Simulation summary

- RbNaCdSe2 [No. 119]: r2SCAN directionally averaged lattice thermal conductivity κL at 300 K 0.801 W m⁻¹ K⁻¹, κL (⊥ c, 300 K) 1.000 W m⁻¹ K⁻¹, lattice thermal conductivity in the c direction at 300 K 0.403 W m⁻¹ K⁻¹, κl,avg (300 K, no isotope scattering) 0.805 W m⁻¹ K⁻¹